Heusler Pd2ScAl (Fm-3m), (111) top surface, current in that plane and perpendicular to [10-1], single crystal with fully diffuse surfaces by r2SCAN + a Boltzmann size-effect model (remark: not checked against measurements; its bulk resistivity comes from a calculation that missed its lab check; the lattice has imaginary phonons at 295 K in one or more functionals) -> square-wire resistivity at 295 K and 5 nm linewidth 43.3 uOhm cm, square-wire resistivity at 295 K and 10 nm linewidth 31.8 uOhm cm, square-wire resistivity at 295 K and 20 nm linewidth 26.1 uOhm cm
L12 TiIr3 (Pm-3m), averaged over orientations, single crystal with fully diffuse surfaces by PBEsol + a Boltzmann size-effect model (remark: not checked against measurements; its bulk resistivity comes from a calculation that missed its lab check) -> square-wire resistivity at 295 K and 5 nm linewidth 26.8 uOhm cm, square-wire resistivity at 295 K and 10 nm linewidth 19.0 uOhm cm, square-wire resistivity at 295 K and 20 nm linewidth 15.0 uOhm cm, square-wire resistivity at 295 K and 50 nm linewidth 12.7 uOhm cm
NbPd2 (Immm, orthorhombic), (100) top surface, current along [010], single crystal with fully diffuse surfaces by r2SCAN + a Boltzmann size-effect model (remark: not checked against measurements; its bulk resistivity comes from a calculation that missed its lab check) -> square-wire resistivity at 295 K and 5 nm linewidth 27.6 uOhm cm, square-wire resistivity at 295 K and 10 nm linewidth 19.0 uOhm cm, square-wire resistivity at 295 K and 20 nm linewidth 14.7 uOhm cm
Cu2Al3 (P-3m1, trigonal), (10-10) top surface, current in that plane and perpendicular to [-12-10], single crystal with fully diffuse surfaces by r2SCAN + a Boltzmann size-effect model (remark: not checked against measurements; its bulk resistivity comes from a calculation that missed its lab check) -> square-wire resistivity at 295 K and 5 nm linewidth 40.3 uOhm cm, square-wire resistivity at 295 K and 10 nm linewidth 24.3 uOhm cm, square-wire resistivity at 295 K and 20 nm linewidth 16.0 uOhm cm
L21 LuCu2In, (110) top surface, current in that plane and perpendicular to [1-10], single crystal with fully diffuse surfaces by r2SCAN + a Boltzmann size-effect model (remark: not checked against measurements; its bulk resistivity comes from a calculation that missed its lab check) -> square-wire resistivity at 295 K and 5 nm linewidth 32.4 uOhm cm, square-wire resistivity at 295 K and 10 nm linewidth 23.3 uOhm cm, square-wire resistivity at 295 K and 20 nm linewidth 18.6 uOhm cm
Heusler Ru2NbAl, (110) top surface, current in that plane and perpendicular to [1-10], single crystal with fully diffuse surfaces by r2SCAN + a Boltzmann size-effect model (remark: not checked against measurements; its bulk resistivity comes from a calculation that missed its lab check; it has a gap in HSE06, so may be no metal) -> square-wire resistivity at 295 K and 5 nm linewidth 293 uOhm cm, square-wire resistivity at 295 K and 10 nm linewidth 177 uOhm cm, square-wire resistivity at 295 K and 20 nm linewidth 116 uOhm cm
Mg2Cu (Fddd, orthorhombic), (111) top surface, current in that plane and perpendicular to [1-10], single crystal with fully diffuse surfaces, with a the shortest axis and c the longest by r2SCAN + a Boltzmann size-effect model (remark: not checked against measurements; its bulk resistivity comes from a calculation that missed its lab check) -> square-wire resistivity at 295 K and 5 nm linewidth 45.7 uOhm cm, square-wire resistivity at 295 K and 10 nm linewidth 26.5 uOhm cm, square-wire resistivity at 295 K and 20 nm linewidth 16.7 uOhm cm
LiPdIn2 (Fm-3m, cubic), (110) top surface, current in that plane and perpendicular to [1-10], single crystal with fully diffuse surfaces by r2SCAN + a Boltzmann size-effect model (remark: not checked against measurements; its bulk resistivity comes from a calculation that missed its lab check) -> square-wire resistivity at 295 K and 5 nm linewidth 28.6 uOhm cm, square-wire resistivity at 295 K and 10 nm linewidth 19.3 uOhm cm, square-wire resistivity at 295 K and 20 nm linewidth 14.4 uOhm cm
NiB (Cmcm), (101) top surface, current along [10-1], single crystal with fully diffuse surfaces by r2SCAN + a Boltzmann size-effect model (remark: not checked against measurements; its bulk resistivity comes from a calculation that missed its lab check) -> square-wire resistivity at 295 K and 5 nm linewidth 26.9 uOhm cm, square-wire resistivity at 295 K and 10 nm linewidth 18.6 uOhm cm, square-wire resistivity at 295 K and 20 nm linewidth 14.2 uOhm cm
half-Heusler MgNiBi, (110) top surface, current along [1-10], single crystal with fully diffuse surfaces by r2SCAN + a Boltzmann size-effect model (remark: not checked against measurements; its bulk resistivity comes from a calculation that missed its lab check) -> square-wire resistivity at 295 K and 5 nm linewidth 33.7 uOhm cm, square-wire resistivity at 295 K and 10 nm linewidth 21.4 uOhm cm, square-wire resistivity at 295 K and 20 nm linewidth 15.3 uOhm cm
β-LiPb, (111) top surface, current along [10-1], single crystal with fully diffuse surfaces by PBEsol + a Boltzmann size-effect model (remark: not checked against measurements; its bulk resistivity comes from a calculation that missed its lab check; the phonons aren't converged; the lattice has imaginary phonons at 295 K in one or more functionals) -> square-wire resistivity at 295 K and 5 nm linewidth 33.1 uOhm cm, square-wire resistivity at 295 K and 10 nm linewidth 22.3 uOhm cm, square-wire resistivity at 295 K and 20 nm linewidth 17.1 uOhm cm
MgAu2Ga (P6_3/mmc, hexagonal), averaged over orientations, single crystal with fully diffuse surfaces by r2SCAN with spin–orbit coupling + a Boltzmann size-effect model (remark: not checked against measurements; its bulk resistivity comes from a calculation that missed its lab check) -> square-wire resistivity at 295 K and 5 nm linewidth 47.7 uOhm cm, square-wire resistivity at 295 K and 10 nm linewidth 29.7 uOhm cm, square-wire resistivity at 295 K and 20 nm linewidth 20.5 uOhm cm, square-wire resistivity at 295 K and 50 nm linewidth 15.1 uOhm cm